Simulation summary

r2SCAN+rVV10 gives a surface W atom (bonded to H and 10 W, and to As of the adsorbate; level with the adsorbate-free surface's top heavy atom; one of 3 alike) beside reacted AsH3 (split into As (on W) and 3 × H (on W)) on pristine W(110) (0.88 nm⁻² coverage) (remark: other products may be lower) a bond length W-H of 2.02 Å, a shortest bond length W-W of 2.69 Å, a longest bond length W-W of 3.29 Å and a bond length W-As (to the adsorbate) of 2.51 Å.